1. Ba2Zn3Al4Ge (space group P-4m2): r2SCAN Al–Ge nearest-neighbor distance 2.65 Å, Zn–Al nearest-neighbor distance 2.65 Å, Ba–Al nearest-neighbor distance 3.43 Å
2. Sr3Mn2CmO8 (space group Amm2): r²SCAN+U theoretical insulating-spin bandgap 3.04 eV
3. Pt<sub>2</sub>Zn<sub>3</sub>Ge<sub>2</sub> (platinum zinc germanide) (space group P6<sub>3</sub>/mmc): r2SCAN reflection dip wavelength λ<sub>dip</sub> 510 nm, dip reflectance 58 %
4. ZrRu<sub>3</sub>B<sub>2</sub> (zirconium ruthenium boride) (space group P6/mmm): r2SCAN reflectivity for light of wavelength 450 nm 50 %, reflectivity for light of wavelength 550 nm 53 %, reflectivity for light of wavelength 633 nm 45 %, reflectivity for light of wavelength 650 nm 44 %
5. LaGdHf<sub>2</sub>O<sub>7</sub> (lanthanum gadolinium hafnium oxide) (space group Imma): r2SCAN average volume per atom 13.8 A^3/atom
6. rhombohedral barium titanate (space group R3m): r2SCAN C<sub>11</sub> 260 GPa, C<sub>12</sub> 72.5 GPa, C<sub>13</sub> 33.1 GPa, C<sub>33</sub> 239 GPa, C<sub>44</sub> 38.8 GPa, C<sub>14</sub> -45.9 GPa
7. CeRhGe3 (space group I4mm): r2SCAN resistivity × MFP, worst axis 30.4 ×10⁻¹⁶ Ω m²
8. Ti5Rh6Al (space group Immm): r2SCAN DOS(E<sub>F</sub>) 0.67 per eV per atom
9. Li<sub>2</sub>NiRh<sub>2</sub>O<sub>6</sub> (lithium nickel rhodium oxide) (space group C2/m): r²SCAN+U site-projected magnetic moment of Ni 1.41 μB, site-projected magnetic moment of Rh -0.44 μB
10. Sr2CaRh4Sn3 (space group P-4m2): r2SCAN 4d-projected electron count per Rh site in the occupied bands 8.7, Rh 4d-band center vs. E<sub>F</sub> (occupied states) -2.16 eV, 5s-projected electron count per Sn site in the occupied bands 1.5, Sn 5s-band center vs. E<sub>F</sub> (occupied states) -7.83 eV, 5p-projected electron count per Sn site in the occupied bands 3.0, Sn 5p-band center vs. E<sub>F</sub> (occupied states) -2.88 eV
11. Rh<sub>2</sub>HfGe (rhodium hafnium germanide) (space group I4/mmm): r2SCAN DOS(E<sub>F</sub>) 0.21 per eV per atom
12. HfFe<sub>3</sub>Ge<sub>2</sub> (hafnium iron germanide) (space group P6<sub>3</sub>/mmc): r2SCAN C<sub>11</sub> 224 GPa, C<sub>12</sub> 160 GPa, C<sub>13</sub> 69.7 GPa, C<sub>33</sub> 215 GPa, C<sub>44</sub> 76.1 GPa
13. Rb<sub>2</sub>TlCaBr<sub>5</sub> (rubidium thallium calcium bromide) (space group P4/mmm): r²SCAN+rVV10 theoretical direct gap E<sub>g</sub>,dir with spin-orbit coupling included 3.29 eV
14. Ca<sub>2</sub>LaAgS<sub>4</sub> (calcium lanthanum silver sulfide) (space group P2/m): r²SCAN+SOC r2SCAN gap with SOC 1.55 eV
15. HfSe (hafnium selenide) (space group I4<sub>1</sub>md): r2SCAN DOS at the Fermi level (SOC included) 0.013 per eV per atom
16. Fr<sub>2</sub>U<sub>3</sub>S<sub>8</sub> (francium uranium sulfide) (space group C2/m): r²SCAN+rVV10 average QTAIM atomic volume of Fr 44.2 Å^3, average QTAIM atomic volume of U 19.1 Å^3, average QTAIM atomic volume of S 34.2 Å^3
17. Mg2NiRuGe2 (space group Ibam): r2SCAN reflectivity for light of wavelength 450 nm 38 %, reflectivity for light of wavelength 550 nm 46 %, reflectivity for light of wavelength 633 nm 52 %, reflectivity for light of wavelength 650 nm 52 %
18. La<sub>3</sub>Mg<sub>4</sub>Al<sub>2</sub> intermetallic (space group C2/m): r2SCAN CIE L* 83, color coordinate a* -2, CIE b* 3, C*<sub>ab</sub> 4
19. ScPd<sub>3</sub> intermetallic (space group P6<sub>3</sub>/mmc): r2SCAN average QTAIM atomic volume of Sc 9.9 Å^3, average QTAIM atomic volume of Pd 17.8 Å^3
20. Mg<sub>6</sub>Zn<sub>7</sub> intermetallic (space group R-3m): r2SCAN unscreened Drude plasma energy 6.16 eV, lowest of the three principal unscreened plasma energies 5.80 eV, position of the lowest plasmon resonance 11.87 eV, −ε′/ε″ (633 nm) 1.4, solar energy absorption of an opaque layer 17 %, luminous transmittance of a 10 nm thick film 13 %
21. RbPbMn<sub>2</sub>Cl<sub>8</sub> (rubidium lead manganese chloride) (space group P-3): r²SCAN+U+rVV10 opposite-spin valence band edge below the VBM 0.21 eV, absolute difference between majority- and minority-spin CBM energies 4.02 eV
22. Cs<sub>2</sub>SbI<sub>5</sub> (space group I4mm): r²SCAN+rVV10 in-plane (ab) hole effective mass 1.1 m_0
23. SiAsPo<sub>3</sub> (space group R-3): r²SCAN+rVV10 real part of the dielectric function at 633 nm 8.1, imaginary part of the dielectric function at 633 nm 35
24. Hg<sub>2</sub>InSe (mercury indium selenide) (space group C2/m): r²SCAN+rVV10 interband part of Im ε(ω) at a photon energy of 0.5 eV 1.9, interband part of Im ε(ω) at a photon energy of 0.75 eV 1.5, interband part of Im ε(ω) at a photon energy of 1 eV 1.2, interband part of Im ε(ω) at a photon energy of 1.25 eV 4.4, interband part of Im ε(ω) at a photon energy of 1.5 eV 11, interband part of Im ε(ω) at a photon energy of 2 eV 17